Simulation summary

transition-state theory with Eckart tunneling on PW6B95-D3(BJ)//ωB97X-D3(BJ) gives the vapor-phase conversion of SiH₂I₂ and Al(CH₃)₃ into SiHI₂CH₃ and AlH(CH₃)₂ by exchange of ligands (remark: not checked against measurements) a log10 of the rate constant in cm³ molecule⁻¹ s⁻¹ (100 °C, high-pressure limit) of -23.5, a log10 of the rate constant in cm³ molecule⁻¹ s⁻¹ (200 °C, high-pressure limit) of -21.8, a log10 of the rate constant in cm³ molecule⁻¹ s⁻¹ (300 °C, high-pressure limit) of -20.7 and a log10 of the rate constant in cm³ molecule⁻¹ s⁻¹ (400 °C, high-pressure limit) of -19.9.
transition-state theory on optB88-vdW//r2SCAN+rVV10 predicts that the reaction [C2H3O2]* + Ru(PhEt)(Et-chd) → [C2H3O2]Ru(PhEt)* + Et-chd (Ru(PhEt)(Et-chd) = (1-ethyl-1,4-cyclohexadiene)(ethylbenzene)ruthenium) at a full inhibitor layer of acetic acid (bound by AcOH → C2H3O2* + ½ H2; 7.6 per nm²) on bare Ru(0001) (1.57 nm² cell, gas at 10 Pa) (remark: not checked against measurements; a higher saddle may lie on the way; from a constrained structure, not a true saddle; with estimated vibrations) has a log10 of the net rate per site in s⁻¹, ignoring competing reactions (150 °C) of -30.8, a log10 of the net rate per site in s⁻¹, ignoring competing reactions (250 °C) of -25.0 and a log10 of the net rate per site in s⁻¹, ignoring competing reactions (350 °C) of -21.0.